First-principles data

Task: estimate the r2SCAN+rVV10 result for KSrRh₃PtBi₄ [P4/nmm].
Answer: crystal density 9.77 g/cm³, energy relative to competing phases 63 meV per atom, cohesive energy (E_coh) 4.04 eV per atom and Fermi-level density of states 0.58 per eV per atom

Q: What does r2SCAN+U give for Fe₂GeO₄ [Fd3̄m]?
A: The crystal density is 5.50 g/cm³ and the energy relative to competing phases is -43 meV per atom.
When Fe2GeO4 (Fd-3m) is measured, the density is 5.51 g/cm³ (spinel, X-ray density, natural brunogeierite).

Q: What does r²SCAN give for V₂B [I4/mcm]?
A: The crystal density is 6.00 g/cm³, the energy relative to competing phases is 55 meV per atom, the cohesive energy (E_coh) is 5.79 eV per atom and the Fermi-level density of states is 0.58 per eV per atom.

Q: What does r²SCAN give for AcAsSe [Pnma]?
A: The crystal density is 7.36 g/cm³, the energy relative to competing phases is -69 meV per atom and the cohesive energy (E_coh) is 4.77 eV per atom.